r2SCAN+rVV10 gives melt-quenched amorphous 60.9ZrO2·14.9La2O3·13.8TiO2·10.3SiO2 (remark: a learned potential made the glass) a Cahill-Pohl minimum thermal conductivity at 300 K of 0.97 W/(m K), a Cahill-Pohl minimum thermal conductivity at high temperature of 1.1 W/(m K), a longitudinal speed of sound of 5.50 km/s and a transverse speed of sound of 2.84 km/s.
r2SCAN+rVV10 predicts that melt-quenched amorphous 71.1SnO2·25.8ZnO·3.1Ga2O3 (remark: a learned potential made the glass) has a Cahill-Pohl minimum thermal conductivity at 300 K of 0.98 W/(m K), a Cahill-Pohl minimum thermal conductivity at high temperature of 1.1 W/(m K), a longitudinal speed of sound of 5.30 km/s and a transverse speed of sound of 2.70 km/s.
r2SCAN+rVV10 gives amorphous Si88Zr12 oxynitride with 78% N (remark: a learned potential made the glass) a Cahill-Pohl minimum thermal conductivity at 300 K of 1.5 W/(m K), a Cahill-Pohl minimum thermal conductivity at high temperature of 2.0 W/(m K), a longitudinal speed of sound of 8.75 km/s and a transverse speed of sound of 4.93 km/s.
r2SCAN+rVV10 gives melt-quenched amorphous 39.7SnO2·19.2In2O3·17.8Ga2O3·23.3SiO2 (remark: a learned potential made the glass) a Cahill-Pohl minimum thermal conductivity at 300 K of 0.92 W/(m K), a Cahill-Pohl minimum thermal conductivity at high temperature of 1.0 W/(m K), a longitudinal speed of sound of 4.95 km/s and a transverse speed of sound of 2.58 km/s.
r2SCAN+rVV10 predicts that melt-quenched amorphous 69In2O3·21Ga2O3·10Al2O3 (remark: a learned potential made the glass) has a Cahill-Pohl minimum thermal conductivity at 300 K of 0.91 W/(m K), a Cahill-Pohl minimum thermal conductivity at high temperature of 1.0 W/(m K), a longitudinal speed of sound of 5.03 km/s and a transverse speed of sound of 2.49 km/s.
r2SCAN+rVV10 predicts that melt-quenched amorphous 74.2SiO2·7.9Al2O3·13.5TiO2·4.5B2O3 (remark: a learned potential made the glass) has a Cahill-Pohl minimum thermal conductivity at 300 K of 1.1 W/(m K), a Cahill-Pohl minimum thermal conductivity at high temperature of 1.2 W/(m K), a longitudinal speed of sound of 5.69 km/s and a transverse speed of sound of 3.39 km/s.
r2SCAN+rVV10 predicts that melt-quenched amorphous 89ZrO2·11TiO2 (remark: a learned potential made the glass) has a Cahill-Pohl minimum thermal conductivity at 300 K of 1.1 W/(m K), a Cahill-Pohl minimum thermal conductivity at high temperature of 1.3 W/(m K), a longitudinal speed of sound of 6.07 km/s and a transverse speed of sound of 3.14 km/s.
r2SCAN+rVV10 predicts that melt-quenched amorphous 36.8La2O3·27.9PbO·25HfO2·10.3Bi2O3 (remark: a learned potential made the glass) has a Cahill-Pohl minimum thermal conductivity at 300 K of 0.58 W/(m K), a Cahill-Pohl minimum thermal conductivity at high temperature of 0.61 W/(m K), a longitudinal speed of sound of 3.60 km/s and a transverse speed of sound of 1.85 km/s.
r2SCAN+rVV10 predicts that melt-quenched amorphous 58.8Ta2O5·16.7Ga2O3·24.6BaO (remark: a learned potential made the glass) has a Cahill-Pohl minimum thermal conductivity at 300 K of 0.73 W/(m K), a Cahill-Pohl minimum thermal conductivity at high temperature of 0.78 W/(m K), a longitudinal speed of sound of 3.97 km/s and a transverse speed of sound of 2.14 km/s.
r2SCAN+rVV10 gives melt-quenched amorphous 78.8SnO2·17In2O3·4.2Ga2O3 (remark: a learned potential made the glass) a Cahill-Pohl minimum thermal conductivity at 300 K of 0.95 W/(m K), a Cahill-Pohl minimum thermal conductivity at high temperature of 1.1 W/(m K), a longitudinal speed of sound of 5.19 km/s and a transverse speed of sound of 2.65 km/s.
r2SCAN+rVV10 gives melt-quenched amorphous As39Se55S6 (remark: a learned potential made the glass; its conductivities tend to be high) a Cahill-Pohl minimum thermal conductivity at 300 K of 0.26 W/(m K), a Cahill-Pohl minimum thermal conductivity at high temperature of 0.27 W/(m K), a longitudinal speed of sound of 2.21 km/s and a transverse speed of sound of 1.16 km/s.
r2SCAN+rVV10 gives melt-quenched amorphous Zr0.61Hf0.39O0.8N0.8 (remark: a learned potential made the glass) a Cahill-Pohl minimum thermal conductivity at 300 K of 0.98 W/(m K), a Cahill-Pohl minimum thermal conductivity at high temperature of 1.1 W/(m K), a longitudinal speed of sound of 5.44 km/s and a transverse speed of sound of 2.82 km/s.